DFT results

ordered KTe₀.₅S₁.₅ in Cc, monoclinic / r2SCAN / static dielectric constant: 6.6
NaRhSe₂ in R3̄m, rhombohedral, at the lattice parameters of NaRhS₂ / PBEsol (remark: doubtful) / static dielectric constant: 16.6
AgLiIn2Se4 in I-4 / r2SCAN (remark: doubtful) / static dielectric constant: 9.4
Ga2Te3 in I41md / r2SCAN / static dielectric constant: 9.3
ordered NaBeAs₀.₂₅P₀.₇₅ in I4mm, tetragonal, at p = 9 GPa / PBEsol / static dielectric constant: 11.0
ordered ZnGeP₁.₅As₀.₅ in C2, monoclinic / PBEsol (remark: doubtful) / static dielectric constant: 14.7
Ir₂SbAsSe₂ in P2₁, monoclinic, uniaxially strained by -1.5% along [001] / r2SCAN / static dielectric constant: 19.8
NaIn₂Br₃ in Immm, orthorhombic / PBEsol / static dielectric constant: 18.9
zinc-blende ZnTe, uniaxially strained by -0.8% along [111] / r2SCAN / static dielectric constant: 10.4 [expt.: unstrained ZnTe (zincblende, F-43m): static permittivity = 10.4]
ordered InPSTe₂.₅Se₀.₅ in P1, triclinic / r2SCAN (remark: doubtful) / static dielectric constant: 12.5
ordered Zn₀.₅Cd₀.₅Se₀.₂₅S₀.₇₅ in P1, triclinic / r2SCAN / static dielectric constant: 10.6
Rb₃GaH₆ in Fm3̄m, cubic / r2SCAN / static dielectric constant: 11.0
CsHS in P2₁/m, monoclinic / r2SCAN (remark: doubtful: two programs disagree under PBEsol) / static dielectric constant: 6.6
K3RbGe2As4 in Cm, -1% uniaxial strain along [100] / PBEsol (remark: doubtful) / static dielectric constant: 12.5
AgNa2YCl6 in R3 / r2SCAN / static dielectric constant: 7.2
Sr₂OI₂ in Ibam, orthorhombic, +2% biaxial strain in (100), no Poisson relaxation / r2SCAN / static dielectric constant: 12.0
Cd₂ZrO₄ in Pbam, orthorhombic, at the lattice parameters of Ca₂ZrO₄ / r2SCAN / static dielectric constant: 26.3
HgGa₂S₂Se₂ in C2, monoclinic, at p = 1 GPa / PBEsol (remark: doubtful) / static dielectric constant: 12.4
BaPdSe₂O₆ in C2/c, monoclinic / PBEsol / static dielectric constant: 8.6
GaAlS₂Se in Cm, monoclinic, +1% (100) biaxial strain / r2SCAN / static dielectric constant: 8.4
ZnAlBSe₄ in I4̄, tetragonal, at the lattice parameters of ZnAlBS₄ / PBEsol / static dielectric constant: 9.5
SrPbMgO₂ICl in Cm, monoclinic / PBEsol / static dielectric constant: 12.2
PtF₄ in Fdd2, orthorhombic / PBEsol / static dielectric constant: 5.0
Li₂GeSe₂Te in Imm2, orthorhombic, -1.5% (001) biaxial strain / PBEsol (remark: doubtful) / static dielectric constant: 9.1
ordered KTa₀.₅Nb₂.₅O₈ in P1, triclinic / r2SCAN / static dielectric constant: 21.3
KRbLi2Te2 in P4mm / r2SCAN / static dielectric constant: 8.1
YInSc₂Al₂N₆ in Cm, monoclinic / r2SCAN / static dielectric constant: 42.8
SrCaSF₂ in P4/mmm, tetragonal, superlattice period 2 + 2 / PBEsol / static dielectric constant: 20.2
La2YScO6 in P-6m2 / r2SCAN / static dielectric constant: 19.9
wurtzite CdTe in P63mc, +0.75% biaxial strain in the (11-20) plane / PBEsol (remark: doubtful) / static dielectric constant: 11.8 [expt.: unstrained CdTe (zincblende, F-43m): static permittivity = 10.3 (low frequency)]
BeZnSe₂ in Pmc2₁, orthorhombic / PBEsol / static dielectric constant: 9.0
Cu3In2ScO6 in C2/m / PBEsol (remark: doubtful) / static dielectric constant: 10.8